Computed values

Within scalar-relativistic MP2, an isolated Ga⁰–Tc⁰ atom pair (lowest-energy spin-unrestricted solution found) (remark: unlike r2SCAN's) is found to have a net number of unpaired electrons at 0.3 Å of 0.00, a net number of unpaired electrons at 0.45 Å of 0.00, a net number of unpaired electrons at 1.3 Å of 0.00, a net number of unpaired electrons at 1.5 Å of 2 and a net number of unpaired electrons at 1.6 Å of 2.
Within scalar-relativistic MP2, an isolated Te⁰–La⁰ atom pair (lowest-energy spin-unrestricted solution found) (remark: less sure, as one determinant describes the pair poorly; unlike r2SCAN's) is found to have a net number of unpaired electrons at 1.8 Å of 1.
an isolated C⁰–Sb⁰ atom pair (lowest-energy spin-unrestricted solution found) was studied in scalar-relativistic r2SCAN, where its net number of unpaired electrons at 0.5 Å equals 1, its net number of unpaired electrons at 0.6 Å equals 1, its net number of unpaired electrons at 0.7 Å equals 1, its net number of unpaired electrons at 0.8 Å equals 1, its net number of unpaired electrons at 0.9 Å equals 1 and its net number of unpaired electrons at 1 Å equals 1.
Within scalar-relativistic r2SCAN, an isolated Se⁰–Sn⁰ atom pair (lowest-energy spin-unrestricted solution found) is found to have a net number of unpaired electrons at 0.3 Å of 2, a net number of unpaired electrons at 0.35 Å of 0.00, a net number of unpaired electrons at 0.4 Å of 2, a net number of unpaired electrons at 0.45 Å of 4, a net number of unpaired electrons at 0.6 Å of 2 and a net number of unpaired electrons at 0.7 Å of 0.00.
Within scalar-relativistic MP2, an isolated Ru⁰–Te⁰ atom pair (lowest-energy spin-unrestricted solution found) (remark: unlike r2SCAN's) is found to have a net number of unpaired electrons at 1.8 Å of 0.00.
Within scalar-relativistic r2SCAN, an isolated pair of neutral Tc and Ir atoms (lowest electronic state found, spin-unrestricted) is found to have a net number of unpaired electrons at 0.9 Å of 4, a net number of unpaired electrons at 1 Å of 4, a net number of unpaired electrons at 1.1 Å of 4, a net number of unpaired electrons at 1.2 Å of 2, a net number of unpaired electrons at 1.3 Å of 2 and a net number of unpaired electrons at 1.4 Å of 2.
an isolated pair of neutral Ca and As atoms (lowest electronic state found, spin-unrestricted) was studied in scalar-relativistic Hartree-Fock (remark: unlike r2SCAN's), where its net number of unpaired electrons at 2.2 Å equals 3.
Within scalar-relativistic CCSD(T), an isolated Ni⁰–Pd⁰ atom pair (lowest-energy spin-unrestricted solution found) (remark: unlike r2SCAN's) is found to have a net number of unpaired electrons at 1.5 Å of 0.00.
Within scalar-relativistic r2SCAN, an isolated W⁰–Tl⁰ atom pair (lowest-energy spin-unrestricted solution found) is found to have a net number of unpaired electrons at 1.1 Å of 3, a net number of unpaired electrons at 1.2 Å of 3, a net number of unpaired electrons at 1.3 Å of 3, a net number of unpaired electrons at 1.4 Å of 3, a net number of unpaired electrons at 2 Å of 5 and a net number of unpaired electrons at 2.4 Å of 5.
an isolated Ba⁰–Hg⁰ atom pair (lowest-energy spin-unrestricted solution found) was studied in scalar-relativistic Hartree-Fock (remark: unlike r2SCAN's), where its net number of unpaired electrons at 0.7 Å equals 6 and its net number of unpaired electrons at 0.8 Å equals 4.
Within scalar-relativistic r2SCAN, an isolated As⁰–Tc⁰ atom pair (lowest-energy spin-unrestricted solution found) is found to have a net number of unpaired electrons at 0.35 Å of 0.00, a net number of unpaired electrons at 0.4 Å of 0.00, a net number of unpaired electrons at 0.45 Å of 2, a net number of unpaired electrons at 0.5 Å of 2, a net number of unpaired electrons at 0.6 Å of 0.00 and a net number of unpaired electrons at 0.7 Å of 0.00.
Within scalar-relativistic r2SCAN, an isolated Ca⁰–Sr⁰ atom pair (lowest-energy spin-unrestricted solution found) is found to have a net number of unpaired electrons at 2.2 Å of 2, a net number of unpaired electrons at 2.4 Å of 2, a net number of unpaired electrons at 2.6 Å of 2, a net number of unpaired electrons at 2.8 Å of 2, a net number of unpaired electrons at 3.75 Å of 0.00 and a net number of unpaired electrons at 4 Å of 0.00.
an isolated Li⁰–Sr⁰ atom pair (lowest-energy spin-unrestricted solution found) was studied in scalar-relativistic Hartree-Fock (remark: unlike r2SCAN's), where its net number of unpaired electrons at 1.6 Å equals 1.
Within scalar-relativistic MP2, an isolated pair of neutral N and Co atoms (lowest electronic state found, spin-unrestricted) (remark: less sure, as one determinant describes the pair poorly; unlike r2SCAN's) is found to have a net number of unpaired electrons at 0.45 Å of 4.
an isolated H⁰–Zr⁰ atom pair (lowest-energy spin-unrestricted solution found) was studied in scalar-relativistic r2SCAN, where its net number of unpaired electrons at 0.6 Å equals 3, its net number of unpaired electrons at 0.7 Å equals 3, its net number of unpaired electrons at 1.2 Å equals 3, its net number of unpaired electrons at 1.3 Å equals 3, its net number of unpaired electrons at 1.4 Å equals 3 and its net number of unpaired electrons at 1.5 Å equals 3.
Within scalar-relativistic Hartree-Fock, an isolated V⁰–Lu⁰ atom pair (lowest-energy spin-unrestricted solution found) (remark: unlike r2SCAN's) is found to have a net number of unpaired electrons at 2 Å of 6.
an isolated Cr⁰–Kr⁰ atom pair (lowest-energy spin-unrestricted solution found) was studied in scalar-relativistic CCSD(T) (remark: unlike r2SCAN's), where its net number of unpaired electrons at 0.7 Å equals 0.00 and its net number of unpaired electrons at 1.8 Å equals 4.
Within scalar-relativistic PBE0, an isolated Al⁰–Tc⁰ atom pair (lowest-energy spin-unrestricted solution found) (remark: unlike r2SCAN's) is found to have a net number of unpaired electrons at 0.35 Å of 0.00, a net number of unpaired electrons at 1.5 Å of 2 and a net number of unpaired electrons at 1.6 Å of 2.
Within scalar-relativistic r2SCAN, the isolated neutral Y–Y diatomic system (lowest-energy spin-unrestricted solution found) is found to have a net number of unpaired electrons at 0.7 Å of 2, a net number of unpaired electrons at 0.8 Å of 2, a net number of unpaired electrons at 0.9 Å of 2, a net number of unpaired electrons at 1 Å of 2, a net number of unpaired electrons at 1.1 Å of 0.00 and a net number of unpaired electrons at 1.2 Å of 4.
Within scalar-relativistic r2SCAN, an isolated P⁰–Mn⁰ atom pair (lowest-energy spin-unrestricted solution found) (remark: spin-contaminated, so the true ground state's may differ) is found to have a net number of unpaired electrons at 1.8 Å of 4 and a net number of unpaired electrons at 2 Å of 4.
an isolated Lu⁰–Tl⁰ atom pair (lowest-energy spin-unrestricted solution found) was studied in scalar-relativistic LDA (remark: unlike r2SCAN's), where its net number of unpaired electrons at 0.6 Å equals 0.00, its net number of unpaired electrons at 0.8 Å equals 0.00, its net number of unpaired electrons at 1.2 Å equals 2, its net number of unpaired electrons at 1.3 Å equals 2, its net number of unpaired electrons at 1.4 Å equals 2 and its net number of unpaired electrons at 1.5 Å equals 2.
an isolated pair of neutral Be and Cs atoms (lowest electronic state found, spin-unrestricted) was studied in scalar-relativistic r2SCAN, where its net number of unpaired electrons at 0.9 Å equals 3, its net number of unpaired electrons at 1 Å equals 3, its net number of unpaired electrons at 1.1 Å equals 3, its net number of unpaired electrons at 1.2 Å equals 3, its net number of unpaired electrons at 1.3 Å equals 3 and its net number of unpaired electrons at 1.4 Å equals 3.
an isolated pair of neutral Ca and Zn atoms (lowest electronic state found, spin-unrestricted) was studied in scalar-relativistic MP2 (remark: unlike r2SCAN's), where its net number of unpaired electrons at 2.2 Å equals 0.00 and its net number of unpaired electrons at 2.4 Å equals 0.00.
Within scalar-relativistic CCSD(T), an isolated pair of neutral Br and La atoms (lowest electronic state found, spin-unrestricted) (remark: unlike r2SCAN's) is found to have a net number of unpaired electrons at 2.4 Å of 0.00.